* alpha-aluminum(III) oxide [#167], Be(Al), charge +2, spin 3/2, about C3 symmetry, nucleus: Al with 6 O at 1.83 to 2.00 Å, 2.0 Å from the atom with the most spin: DD-PBE0 on HSE06 geometries (remark: the isotropic part lacks core polarization) isotropic ²⁷Al hyperfine coupling a -13.0 MHz, axial ²⁷Al hyperfine coupling b (A∥ = a + 2b) -0.05 MHz
* wurtzite aluminium nitride, nearest-neighbor V(N)–B(Al) pair, charge 0, spin 1/2, about Cs symmetry, nucleus: Al with 4 N at 1.88 to 1.91 Å, 2.87 Å from the atom with the most spin, mean of 2 alike, the lower in isotropic coupling's size of 2 such: r2SCAN on HSE06 geometries (remark: the isotropic part lacks core polarization) isotropic ²⁷Al hyperfine coupling a 14.4 MHz, axial ²⁷Al hyperfine coupling b (A∥ = a + 2b) 1.74 MHz